Ir4MgZnAl2 (I4/mmm); OFR2; formation energy: -0.65 eV atom⁻¹
Sr2Cu4AsSb3 (P-4m2); vdW-DF-cx; DOS near E_F (about ±0.4 eV): 0.303 states/eV per atom
Mg3Y3IrAgCu (P3), neutral Cu-on-Mg antisite (Cu_Mg), 27 atoms per supercell, pure elements as reference; MACE-MPA-0 (machine-learned potential); E_form: 0.35 eV
CaTiNbIr2 (I-4m2), Hf atom occupying a Ca lattice site (Hf_Ca), 1 out of 5; DFT-PBEsol; DOS near E_F (about ±0.4 eV): 0.656 states/eV per atom